With r²SCAN on HSE06 geometries, we obtain for the Mg_Hf-Si_Hf associate in HfZrO4 (Pc, No. 7) (polar orthorhombic phase, Hf and Zr in alternate (001) planes, charge -1, spin 1/2, about C1 symmetry, nucleus: Zr with 7 O at 2.10 to 2.22 Å, 2.15 Å from the atom with the most spin) (remark: this charge is never the stable one; the isotropic part is numerically unsure by about 3 MHz; the isotropic part lacks core polarization; in a test radical the isotropic part was over 25% off the all-electron value) an isotropic ⁹¹Zr hyperfine coupling a of 8.38 MHz. Calculations on a Mn_Zr center in monoclinic ZrO2 (P2_1/c, No. 14) (charge -2, spin 5/2, about C1 symmetry, nucleus: Zr with 7 O at 1.97 to 2.33 Å, 3.85 Å from the atom with the most spin) with DD-PBE0 on HSE06 geometries (remark: hardly checked against measurements for such a metal; the isotropic part is numerically unsure by about 3 MHz; the isotropic part lacks core polarization) yield an isotropic ⁹¹Zr hyperfine coupling a of -1.22 MHz.